DFT results

- In4Sb3PS4 [Cm], on the lattice of In4As3PS4: GGA-PBEsol DOS near EF (about ±0.4 eV) 0.236 states/eV per atom
- MgMnSe₂ [P4/mmm], pressure: 5 GPa: GGA-PBEsol (remark: not the ground state) DOS near EF (about ±0.4 eV) 0.333 states/eV per atom, spin polarisation of the electronic states near the Fermi level -6.94 %, maximum local spin moment 4.032 Bohr magnetons, MAE per atom (> 0 for easy axis) -0.014 meV per atom, MAE density (easy axis if positive) -0.122 MJ/m³, atomic orbital magnetic moment (most magnetic element) 0.022 Bohr magnetons
- NbCoGe [Pnma], under uniaxial strain of +0.75% in the [001] direction: vdW-DF2 DOS near EF (about ±0.4 eV) 0.627 states/eV per atom
- alpha-Ti₃C₂Si, (10-10) biaxial strain, ε = +2%: r²SCAN DOS near EF (about ±0.4 eV) 0.314 states/eV per atom, E(ε) − E(0) 12.50 meV per atom, mean biaxial stress (tension positive) 8.007 GPa